Simulation summary

orthorhombic SrPtAuAl5 (Imm2, No. 44), (100) facet, 10.3-Å-thick slab
functional: MS0
average DOS within approximately ±0.2 eV of the Fermi level: 0.408 states/eV per atom

monoclinic Ti2Nb3Ru5 (C2/m, No. 12), (100) facet, 12.9-Å-thick slab
functional: HSEsol
average DOS within approximately ±0.2 eV of the Fermi level: 0.520 states/eV per atom

Mg2NiGa3, (010) film, about 8 Å thick (on the ordered crystal's own axes), with Cd for the outermost Mg
functional: HSE06 hybrid DFT
remark: doubtful
average DOS within approximately ±0.2 eV of the Fermi level: 0.309 states/eV per atom

cubic AgS2 (Pa-3, No. 205), (001) facet, 9.2-Å-thick slab
functional: HSE06 hybrid DFT
average DOS within approximately ±0.2 eV of the Fermi level: 0.466 states/eV per atom

orthorhombic FeIr2Rh (Pmm2, No. 25), (110) facet, 6.5-Å-thick slab
functional: HSE06 hybrid DFT
remark: not the ground state
average DOS within approximately ±0.2 eV of the Fermi level: 0.588 states/eV per atom
spin polarisation near the Fermi level: -4.73 %
largest atomic spin magnetic moment: 3.609 Bohr magnetons

CoPtNi2Si5 (P3m1), (11-20) surface, 3.7 Å film
functional: r2SCAN+rVV10
average DOS within approximately ±0.2 eV of the Fermi level: 0.313 states/eV per atom
spin polarisation near the Fermi level: -6.07 %
largest atomic spin magnetic moment: 1.585 Bohr magnetons

tetragonal Lu2Au2In (P4/mbm, No. 127), (100) facet, 3.9-Å-thick slab
functional: r2SCAN meta-GGA
remark: doubtful
average DOS within approximately ±0.2 eV of the Fermi level: 0.730 states/eV per atom

Mn2FeGa, (110) film, about 8 Å thick, with Sn for the outermost Ga
functional: DFT (PBEsol)
remark: doubtful: the cells may be in different spin or electronic states, so their differences needn't come from the stated change
average DOS within approximately ±0.2 eV of the Fermi level: 0.859 states/eV per atom
spin polarisation near the Fermi level: 3.37 %
largest atomic spin magnetic moment: 2.781 Bohr magnetons

Mg5Au4Ge (P4/mmm), (101) surface, 9.5 Å film
functional: r2SCAN+SOC
remark: doubtful
average DOS within approximately ±0.2 eV of the Fermi level: 0.273 states/eV per atom

Fe3Pt4Ni2 (C2/m), (100) surface, 15.7 Å film
functional: HSE06 hybrid DFT
average DOS within approximately ±0.2 eV of the Fermi level: 0.320 states/eV per atom
spin polarisation near the Fermi level: -35.45 %

orthorhombic Rh2ZnB (Cmcm, No. 63), (110) facet, 11.2-Å-thick slab
functional: r2SCAN meta-GGA
average DOS within approximately ±0.2 eV of the Fermi level: 0.393 states/eV per atom

Sc3Zr2N4 (R-3m)
functional: r2SCAN meta-GGA
average DOS within approximately ±0.2 eV of the Fermi level: 0.315 states/eV per atom

tetragonal Ru4RhPt3 (P4mm, No. 99), (110) facet, 9.5-Å-thick slab
functional: DFT (PBEsol)
average DOS within approximately ±0.2 eV of the Fermi level: 1.286 states/eV per atom

δ′-dititanium nitride, (101) facet, 14.9-Å-thick slab
functional: DFT-LDA
average DOS within approximately ±0.2 eV of the Fermi level: 0.696 states/eV per atom

hexagonal Y3IrPd2Al3 (P-62m, No. 189)
functional: DFT (PBEsol)
average DOS within approximately ±0.2 eV of the Fermi level: 0.671 states/eV per atom
Voigt–Reuss–Hill shear modulus: 31.88 GPa
E_Hill: 87.12 GPa
elastic constant C11: 139.5 GPa
elastic constant C12: 79.15 GPa
elastic constant C13: 101.1 GPa

orthorhombic Sr2CaAu (Pnma, No. 62), (100) facet, 11.9-Å-thick slab
functional: MS-PBEl
average DOS within approximately ±0.2 eV of the Fermi level: 0.883 states/eV per atom